Simulation summary

| compound | space group | case | functional | remark | result |
|---|---|---|---|---|---|
| cubic RhAl | Pm-3m | aluminum-on-rhodium-site plus rhodium monovacancy pair | DFT (PBEsol) | the same calculation in r2SCAN missed its lab check on diffusion in compounds | E_f,eff (300 °C, stoichiometric composition) 3.86 eV |
| amorphous SiO2 with 4.1 OH/nm² | - | reaction O-H* + HfCl4 → O-HfCl3* + HCl at a full inhibitor layer of 1,2,4-triazole (bound by triazole + OH* → C2H2N3* + H2O; 3.4 per nm²), 1.45 nm² cell | optB88-vdW//r2SCAN+rVV10 | not checked against measurements; one patch of a glass that a learned potential made; the slab has a lower form | transition-state energy referenced to the reactants at infinite separation 0.84 eV; activation barrier from the adsorbed state 2.38 eV; change in transition-state energy due to the inhibitor (inhibited − uninhibited, most favorable site on each) 1.53 eV; energy change of reaction from isolated reactants to adsorbed products 0.39 eV; ΔEr for non-interacting reactants going to non-interacting products 0.36 eV |
| gas-phase dissociative electron attachment e⁻ + Si(OH)2(OEt)2 → Si(OH)2(OEt)⁻ + OEt | - | - | PBE0-D3(BJ)//ωB97X-D3(BJ) | not checked against measurements; a structure keeps a stray imaginary mode | thermodynamic threshold (T = 0 K) 3.72 eV |
| gaseous BH3(CO) | - | name: carbonyltrihydridoboron | binary-encounter-Bethe (BEB) theory on Hartree-Fock orbitals with an ωB97M-V threshold | not checked against measurements | electron-impact total ionization cross section (TICS) at 15 eV 0.548 Å²; electron-impact total ionization cross section (TICS) at 20 eV 1.69 Å²; electron-impact total ionization cross section (TICS) at 30 eV 3.58 Å²; electron-impact total ionization cross section (TICS) at 50 eV 5.19 Å²; electron-impact total ionization cross section (TICS) at 70 eV 5.59 Å²; electron-impact total ionization cross section (TICS) at 100 eV 5.51 Å² |
| amorphous Al2O3 film on amorphous In3GaZn2O8 | - | In atom (bonded to 4 O at 2.14 to 2.29 Å and 1 Zn at 2.60 Å; 2.2 Å from the defect's centre; 4.6 Å into the amorphous In3GaZn2O8 from the interface) at an O vacancy (charge 0; 2.8 Å into the amorphous In3GaZn2O8 from the interface) in a stack | HSE06 ΔSCF | atoms' shifts narrowly missed their lab check; one small model of the interface; includes a wider rearrangement of the stack | core-level shift (CLS) of In 3d from its mean binding energy inside the pristine (defect-free) amorphous In3GaZn2O8 -0.80 eV |
| O-atom loss on electron ionization of gaseous RhOF2 (products: RhF2⁺ + O + 2 e⁻) | - | - | PBE0-D3(BJ)//ωB97X-D3(BJ) | not checked against measurements | thermodynamic threshold (T = 0 K) 13.71 eV |
| a (001) superlattice of rutile TiO2 and SnO2 | - | 3 and 3 cation planes in turn, stress-free, space group Amm2 | DD-PBE0 on r2SCAN+rVV10 geometries | not checked against measurements | theoretical band gap Eg 3.63 eV |
| a-InGaZnO4 obtained at a quenching rate of 3 K ps⁻¹ | - | O atom (bonded to 2 In and 1 Ga; 2.90 Å from the defect) at interstitial H (charge -1; as H on metal; nearest metals In at 1.9 Å, Zn at 1.9 Å, Zn at 2.5 Å, In at 3.2 Å and In at 3.3 Å) | LAK on r2SCAN geometries | such values missed their lab check; a learned potential made the glass; usually not the lowest form at this charge; includes a lasting rearrangement of the glass | nuclear quadrupole coupling constant C_Q of ¹⁷O 3.57 MHz |
| single Bi atom on suspended single-layer 1T-TiS2 with one V_S in the top face | - | at the transition state for passing through | r2SCAN+rVV10 | - | energy penalty for distorting the sheet 4.39 eV |
| cubic RuAl | Pm-3m | step (edge ∥ [011]) on the (100) surface (Al termination), unreconstructed, one layer high | RPBE on rescaled PBEsol geometries | not checked against measurements; not resolved from the numerical error | inverse-square step repulsion constant A (A/w² contribution to the step energy per length at separation w) 224 meV Å |
| reaction Ti(N(CH3)2)Cl* → Ti(N(CH3)2)* + Cl* on N/Ti-terminated TiN(100) | - | - | r2SCAN+rVV10//rev-vdW-DF2 | the same calculation in rev-vdW-DF2 missed its lab check | forward barrier Ea,fwd, referenced to the adsorbed reactant 1.71 eV |
| bare (111)-oriented rhodium surface | - | C atom (bonded to 3 H and C; 3.4 Å above the adsorbate-free surface's top heavy atom; one of 3 alike) of intact adsorbed Si(OEt)4, coverage 1.01 per nm² | r2SCAN on r2SCAN+rVV10 geometries | - | ground-state Bader charge of C 0.01 e; difference between the highest and lowest initial-state C 1s shifts of like atoms 0.13 eV |
| pair of neutral Al and Ti atoms in vacuum | - | lowest electronic state found, head-on collision, by centre-of-mass energy | scalar-relativistic PBE0 | not checked against measurements | r_min at 1000 eV 0.4281 Å; r_min at 3000 eV 0.2737 Å |
| wurtzite ZnO | P6_3mc | gallium incorporated on the zinc sublattice (Ga_Zn), charge +1, no free-carrier scattering, 1e20 defects/cm³, averaged over directions | HSE06 (partly with r2SCAN force constants) + T-matrix and Boltzmann transport | the same calculation in r2SCAN missed its lab check on dopants that give free carriers; the defect's scattering is probably a little low | κph at 300 K for a 20 nm phonon-boundary scattering length 10.4 W/mK; κph at 300 K for a 100 nm phonon-boundary scattering length 21.0 W/mK; κph at 300 K for a 1000 nm phonon-boundary scattering length 36.2 W/mK |
| c-Si | - | palladium on a lattice site (Pd_Si), charge +1, spin 1/2, about C3v symmetry, nucleus: Pd with 4 Si at 2.38 to 2.40 Å, part of the defect, 2.4 Å from the atom with the most spin | PBEsol on HSE06 geometries | transition-metal guests' couplings missed their lab check; the orbital term is left out, and may be large | isotropic ¹⁰⁵Pd hyperfine coupling a -4.14 MHz; axial term (A∥ − a)/2 of the hyperfine interaction with the palladium-105 nucleus -18.5 MHz |
| otherwise H-terminated Si(001)-(2×1) with rebonded SB steps | - | reaction SiHCl3(g) → SiHCl2* + Cl* (dissociative adsorption) at two neighbouring rebonded atoms at a step's foot (bare Ge and bare Ge), 4.73 nm² cell | HSE06-D3(BJ)//r2SCAN+rVV10 | r2SCAN+rVV10 missed its lab check on barriers | activation energy from the adsorbed state 0.21 eV; apparent barrier referenced to separated reactants -0.36 eV; energy barrier of the reverse step 1.70 eV; effective energy barrier (largest climb from any state to any later state on the path) 0.21 eV |